DFT results

formula, space group, case, method, result
Ra₂BiTaO₆, I4/m, -, hybrid DFT (HSE06), calculated E_gap 3.81 eV
PbCrO₄, I4₁/amd, -, the Bethe-Salpeter equation (on r2SCAN's bands), lowest singlet exciton binding energy from the Bethe–Salpeter equation 0.459 eV; energy of the lowest singlet exciton relative to the lowest triplet 571.2 meV
Ti₃C₂, Immm, -, DFT (PBEsol), intrinsic resistivity at 300 K 19.1 μΩ·cm
SrAcAlO4, I4mm, -, "an optimally tuned hybrid (PBE-based, with a spin-orbit correction)", calculated direct–fundamental bandgap difference (optimally tuned hybrid functional) 0.13 eV
Nb4NiSn2Si, I4/mcm, -, DFT (r2SCAN), ρ 8.42 g/cm^3; energy relative to the most stable decomposition products 20 meV/atom; cohesive energy 5.60 eV/atom; Fermi-level density of states 0.40 per eV per atom
rocksalt AgCl, Fm-3m, -, r2SCAN+rVV10, pressure coefficient of the mean refractive index 12.97 10⁻³ per GPa; max. stress optical coefficient (SOC) 81.41 per TPa; maximum acousto-optic figure of merit M_2 for longitudinal waves 35.5 10⁻¹⁵ s³/kg
clathrate-I Ge₁₉Sb₄I₄, -, element: Sb, "r2SCAN+rVV10, harmonic", one-dimensional root-mean-square displacement of antimony at 298 K from dispersion-corrected r2SCAN 0.085 angstrom
Be2TaN3, Cmc21, "temperature: 300, grain: 20", Boltzmann equation in PET-OMAD (on a structure that the potential relaxed and DFT didn't), "average lattice thermal conductivity at 300 K from the Boltzmann transport equation with a machine-learned potential 14.70 W m⁻¹ K⁻¹; largest principal value of the lattice thermal conductivity tensor at 300 K (machine learning interatomic potential, phonon BTE) 18.00 W m⁻¹ K⁻¹; smallest eigenvalue of κ_lat (ML potential, phonon BTE, T = 300 K) 9.50 W m⁻¹ K⁻¹; ratio of κ_L along the most conductive direction to that along the least conductive at 300 K (Boltzmann transport, ML interatomic potential) 1.90; mean phonon thermal conductivity κ_ph at 300 K for isotopically pure material (Boltzmann transport, machine-learned force field) 14.70 W m⁻¹ K⁻¹; mean ratio of phonon linewidth to phonon frequency at 300 K from the Boltzmann equation with MLIP force constants 0.9 %"
RaHgS₂, Cmc2₁, -, vdW-DF-cx, total magnetic moment per atom 0.00 μ_B/atom
CsV₃O₆(TeO₃)₂, P6₃, -, DFT (r2SCAN), "highest longitudinal piezoelectric stress constant 0.38 C/m²; d_33,max 3.3 pC/N; g_33,max 29.3 mV m/N; highest piezoelectric charge constant in shear 4.2 pC/N; piezoelectric d coefficient for hydrostatic loading 9.0 pC/N; maximum thickness-mode coupling k_t² for longitudinal bulk acoustic waves 1.8 %"
ScGaO3, R3m, -, DD-r2SCANH with spin-orbit coupling, DD-r2SCANH minimum direct gap minus fundamental gap 0.00 eV
NaHgAs, Cmcm, -, r2SCAN+rVV10, total magnetic moment per atom 0.00 μ_B/atom
CsCuC2, P42/mmc, -, r2SCAN+rVV10, average volume per atom 27.1 Å³ per atom
Li₂BC, R-3m, -, "r2SCAN+rVV10, from the optical spectrum", Drude plasma frequency 4.61 eV
Lu2Ni5C3, P4/mbm, -, DFT (r2SCAN), total magnetic moment per atom 0.00 μ_B/atom
CsNb(PO₄)₂, P2₁/m, gap: G0W0, "the Bethe-Salpeter equation (on r2SCAN's bands, from G0W0's gap)", calculated energy of the lowest optically active exciton (with E_g from G0W0) 4.01 eV
SrAs, P63/mmc, -, hybrid DFT (HSE06), calculated direct band gap 0.60 eV
SrCd4Ge3, P4/mmm, -, DFT (r2SCAN), ρ 6.62 g/cm^3; energy relative to the most stable decomposition products 51 meV/atom; cohesive energy 2.41 eV/atom; Fermi-level density of states 0.17 per eV per atom
Sc5Tl3, P63/mcm, -, DFT (r2SCAN), energy relative to the most stable decomposition products 9 meV/atom
GeSb, P-3m1, -, r2SCAN+rVV10, total magnetic moment per atom 0.00 μ_B/atom
Nb₄Hg, I4/mmm, -, r2SCAN+rVV10, total magnetic moment per atom 0.00 μ_B/atom
CoNiAs₂, Pnnm, -, "a learned potential, at 300 K with vibrations, on a structure that the potential relaxed and DFT didn't", MLIP atomic volume at 300 K with phonon contributions 13.86 Å³ per atom
MgCd₂P₂, P-3m1, -, r2SCAN+rVV10, lowest optical phonon frequency ω_opt(Γ) 82 cm^-1; highest phonon frequency at Γ with the non-analytical term correction 308 cm^-1; average frequency ω_avg of the polar lattice vibrations 158 cm^-1
LiTl₂Bi, Fm-3m, -, DFT (r2SCAN), average volume per atom 28.9 Å³ per atom
Tl₂BaSrF₆, P4mm, -, hybrid DFT (HSE06), average volume per atom 21.6 Å³ per atom
ThAs, Fm-3m, -, DFT (r2SCAN), formation energy per atom -1.60 eV/atom
ScIrAl₂, Fm-3m, -, DFT (PBE), average volume per atom 15.6 Å³ per atom
PaRhGa2, Cmcm, -, "phonons alone in PBEsol, at 300 K", electron mean free path at 300 K 8.0 nm
Sr3GeS4, Cm, -, r2SCAN+rVV10, total magnetic moment per atom 0.00 μ_B/atom
NbOs3, Pm-3m, -, DFT (r2SCAN), ρ 18.49 g/cm^3; energy relative to the most stable decomposition products 55 meV/atom; cohesive energy 7.79 eV/atom; Fermi-level density of states 0.98 per eV per atom
PaCl₄, I4₁/amd, -, r2SCAN+rVV10, calculated direct band gap 0.88 eV
ZrRu2Zn, Fm-3m, -, r2SCAN+rVV10, ρ 9.85 g/cm^3; energy relative to the most stable decomposition products 110 meV/atom; cohesive energy 5.57 eV/atom; Fermi-level density of states 1.26 per eV per atom